Computed values

SrMg2BiSb (Cmcm)
functional: optB88-vdW
formation enthalpy: -0.7 eV/atom

KYIn2Cl6 (R3)
functional: BEEF-vdW
formation enthalpy: -1.9 eV/atom

Na4CaSb2 (R-3m)
functional: DFT (PBEsol)
formation enthalpy: -0.5 eV/atom

Sc2InAuO6 (P-1)
functional: r2SCAN+D3(BJ)
remark: doubtful: it includes the strain energy of another functional's geometry
formation enthalpy: -2.5 eV/atom

LiTlBr2 (Cmcm)
functional: hybrid DFT (HSE06)
formation enthalpy: -1.3 eV/atom

LuInO2F2 (Pc)
functional: SevenNet-0 (machine-learned potential)
formation enthalpy: -3.0 eV/atom

LaAg3Zn2 (P6/mmm)
functional: DFT (PBEsol)
formation enthalpy: -0.2 eV/atom

Cd2Mg3SSe4 (R3m)
functional: r2SCAN+rVV10
remark: doubtful: it includes the strain energy of another functional's geometry
formation enthalpy: -1.2 eV/atom

MgBi2O6 (P-31m)
functional: vdW-DF-C09
formation enthalpy: -1.3 eV/atom

LiTiPdGa (F-43m)
functional: AM05
formation enthalpy: -0.6 eV/atom

BaBiSbO6 (P312)
functional: DFT (r2SCAN)
formation enthalpy: -1.8 eV/atom

Mo4Si3Ge (C2/m)
functional: DFT (r2SCAN)
formation enthalpy: -0.1 eV/atom

RbNaAuBi (Ama2)
functional: DFT (r2SCAN)
formation enthalpy: -0.4 eV/atom

W5Ru3 (Pm)
functional: hybrid DFT (HSE06)
remark: doubtful: it includes the strain energy of another functional's geometry
formation enthalpy: 0.2 eV/atom

Pd5InSb (P4/mmm)
functional: optB86b-vdW
formation enthalpy: -0.5 eV/atom

NbCd2 (P6/mmm)
functional: MACE-MPA-0 (machine-learned potential)
formation enthalpy: 0.3 eV/atom

TaMoW6 (Cmmm)
functional: r2SCAN+SOC
formation enthalpy: 0.0 eV/atom

In5GaAs2Bi4 (C2)
functional: DFT (r2SCAN)
formation enthalpy: -0.1 eV/atom

AuSnSb2 (Cmmm)
functional: PET-MAD-S 1.6 (machine-learned potential)
formation enthalpy: 0.0 eV/atom

SiC (Pnnm)
functional: DFT (LDA)
formation enthalpy: 0.1 eV/atom
experimental value: SiC (β, cubic, F-43m): formation enthalpy -0.338 eV/atom (298 K)

HfZrSe2Te2 (C2/m)
functional: optB86b-vdW
remark: doubtful: it includes the strain energy of another functional's geometry
formation enthalpy: -1.1 eV/atom

Cs2Ca2SbBi (P4mm)
functional: SevenNet-0 (machine-learned potential)
remark: doubtful: it relaxed to a cell whose proportions differ from the given one's by over 8%
formation enthalpy: -0.7 eV/atom

LuScAs2O8 (I-4m2)
functional: DFT (PBEsol)
formation enthalpy: -2.4 eV/atom

Rb4Na2AsP (P-6m2)
functional: PET-OMat-S+D3(BJ) (machine-learned potential)
formation enthalpy: -0.3 eV/atom

InGaS2 (I4/mcm)
functional: MS1
formation enthalpy: -0.6 eV/atom

NaAgYInI6 (R3)
functional: DFT (PBEsol)
formation enthalpy: -1.1 eV/atom

MgAl2Se4 (I-42m)
functional: r2SCAN+D3(BJ)
remark: doubtful: it includes the strain energy of another functional's geometry
formation enthalpy: -1.1 eV/atom

YZnCuSi2 (I-4m2)
functional: PET-OMAD-S (machine-learned potential)
formation enthalpy: -0.5 eV/atom

HfSnS3Se (Pm)
functional: HSE06+D3(BJ)
formation enthalpy: -1.1 eV/atom

NbAl (Cmmm)
functional: DFT (LDA)
formation enthalpy: -0.3 eV/atom

Ti2VSn (Ama2)
functional: OFR2
remark: doubtful: it includes the strain energy of another functional's geometry
formation enthalpy: -0.2 eV/atom

delafossite CuAlO2 (R-3m)
functional: DFT (PBEsol)
formation enthalpy: -2.2 eV/atom